Calculated properties

Crystal, System, Functional, Remark, Result
bare (-111) surface of monoclinic ZrO2, "surface Zr atom (bonded to 6 O, and to N of the adsorbate; 1.1 Å below the adsorbate-free surface's top heavy atom; one of 4 alike) beside the adsorbed product of the step Hf(NMe2)3* → Hf(NMe2)2* + NMe2* (earlier: Hf(NMe2)4 dissociates at its bond to NMe2), surface concentration Γ = 0.75 nm⁻²", r²SCAN ΔSCF on r²SCAN+rVV10 geometries, "its lab check passed, but had no case like this; its calibration, in a metal, may not carry over; the product may have lower forms; less sure for a transition metal in a compound", "Zr 3d5/2 core-level binding energy (CLBE, from the surface's pre-adsorption vacuum level, aligned to one measured peak) 186.59 eV"
gaseous SrI2, name: strontium diiodide, binary-encounter-Bethe (BEB) theory on G0W0 levels//ωB97X-D3(BJ), not checked against measurements, total cross section for ionization by electron impact at 10 eV 0.697 Å²; total cross section for ionization by electron impact at 12 eV 3.45 Å²; total cross section for ionization by electron impact at 15 eV 7.06 Å²; total cross section for ionization by electron impact at 20 eV 11.0 Å²; total cross section for ionization by electron impact at 30 eV 15.0 Å²; total cross section for ionization by electron impact at 50 eV 16.4 Å²
hydroxyl-covered monoclinic HfO2(-111) with OH densities of 2.3 nm⁻² (terminal) and 2.3 nm⁻² (bridging), "C atom (in C8H10O2Ru; bonded to O and Ru; one of 2 alike) of the adsorbed product of the step Ru(dmbd)(CO)3 → Ru(dmbd)(CO)2* + CO (dmbd = 2,3-dimethylbutadiene), surface concentration Γ = 0.76 nm⁻²", r²SCAN on r²SCAN+rVV10 geometries, the product may have lower forms, "Bader charge on C in the ground state 0.94 e; net Bader charge of the core-ionized carbon atom, core-hole charge included 0.38 e; change in adsorbate Bader electron population from the ground state to the core-hole state (overestimates electron transfer) 0.14; initial-state C 1s CLS range over like atoms (max − min) 0.20 eV"
B4 zinc oxide, "Na interstitial, charge state +1, free-carrier scattering neglected, defect concentration 1 × 10²⁰ cm⁻³", r²SCAN + T-matrix and Boltzmann transport, this method missed its lab check on dopants that give free carriers; the defect's scattering is probably a little low; the longest shear waves are probably too slow, mean defect scattering rate of 0.5 THz phonons 0.047 ns⁻¹; mean defect scattering rate of 1 THz phonons 0.65 ns⁻¹
hydroxylated α-Al2O3(0001) (15.3 bridging OH/nm²), "C atom (in a molecule with no bond to the surface; bonded to 3 H and O) of intact adsorbed SiMe3(OMe), surface concentration Γ = 0.73 nm⁻²", r²SCAN on r²SCAN+rVV10 geometries, -, "Bader charge on C in the ground state 0.49 e; net Bader charge of the core-ionized carbon atom, core-hole charge included -0.58 e; change in adsorbate Bader electron population from the ground state to the core-hole state (overestimates electron transfer) 0.07"
β-Si3N4(0001) with 6.0 NH2 and 6.0 NH per nm², "Zr atom (in a molecule with no bond to the surface; bonded to 4 N) of intact adsorbed Zr(NEtMe)4, coverage 0.67 per nm²", HSE06 ΔSCF on r²SCAN+rVV10 geometries, "its lab check passed, but had no case like this; its calibration, in a metal, may not carry over; less sure for a transition metal in a compound", "Zr 3d5/2 core-level binding energy (CLBE, from the surface's pre-adsorption vacuum level, aligned to one measured peak) 184.61 eV"
Hf–N bond cleavage in Hf(OH)3-NHHf(OH)3 (a cluster model of an oxidized hafnium nitride surface) by HF in aqueous solution, "3 extra explicit H2O, [etchant] = 1 M, incoming ligand coordinates to the metal first", ωB97M-V/SMD//B3LYP-D4, "this method missed its lab check; the metal has fewer neighbors than in many solids, so may react far more easily than its film; the metal may hold too few waters; ωB97M-V's barriers on metals are below measured ones; forms with a further bridge, which can be much lower, were left out", gas-phase ΔE_el part of the activation Gibbs energy at 25 °C 90.6 kJ mol⁻¹; implicit-solvent correction to the activation free energy at 25 °C -30.0 kJ mol⁻¹; ZPE correction to the activation free energy at 25 °C 1.3 kJ mol⁻¹; thermal enthalpy contribution to the Gibbs free energy of activation at 25 °C -3.3 kJ mol⁻¹; −TΔS‡ at 25 °C 6.9 kJ mol⁻¹
"Si(111), with one OH on each top Si atom", "ordered monolayer of the aminosilane C16H37NSi (O-H* + R-SiMe2(NMe2) → O-SiMe2R* + HNMe2, R = dodecyl), molecules packed at 3.13 per nm², 2 to a cell", BEEF-vdW on rev-vdW-DF2 geometries, not checked against measurements; includes a rearrangement of the surface, "ΔE_rxn per molecule (vs uncoated surface + gas, negative if favourable) -0.90 eV"
N2H4* → 2 NH2* on I-precovered Mo(321) (6.3 I/nm²), 1.11 nm² surface supercell, rev-vdW-DF2, "the barrier may be too high, as the path starts above the reactants' lowest state", "stretched N–N distance of the dissociating bond in the transition state 1.86 Å; rigid-slab imaginary frequency at the first-order saddle point, given as a positive number 548 1/cm; net charge on the adsorbate at the saddle point (Bader partitioning) -0.26 e; zero-point energy correction to the forward activation energy -0.11 eV"
"Re/1T-PtS2 monolayer with one upper-face S monovacancy (one Re atom, no substrate)", "adsorption geometry, approach from the underside", r²SCAN+rVV10, this method missed its lab check, height above the mid-plane of the sheet -2.43 Å
Al2O3 on Al0.25Ga0.75N(0001), Al atom (bonded to 1 H at 1.60 Å and 3 O at 1.72 to 1.80 Å; bonded to the added H; 4.3 Å into the amorphous Al2O3 from the interface at the Ga face (0001) of Al0.25Ga0.75N) at interstitial H (charge -1; 3.4 Å into the amorphous Al2O3 from the interface at the Ga face (0001) of Al0.25Ga0.75N) in a stack, HSE06 ΔSCF, atoms' shifts narrowly missed their lab check; one small model of the interface; the glass has partly ordered; the frozen core made Al's shifts 12% off in test molecules; includes this model's interface dipole, E_B(Al 2p) − ⟨E_B⟩(Al 2p inside defect-free Al0.25Ga0.75N) 1.01 eV
"Hf(CH3NCH2)/HfSi(210) (Si termination, lattice parameters b < c < a)", -, rev-vdW-DF2, -, nearest-neighbour Hf_ads–Si_surf distance 2.57 Å; shortest bond from adsorbate Hf to surface Hf 3.06 Å; nearest-neighbour C_ads–Hf_surf distance 2.46 Å; nearest-neighbour H_ads–Hf_surf distance 2.33 Å; length of the Hf–C bond in the adsorbed state 2.30 Å; longest C-H bond length in the adsorbate 1.13 Å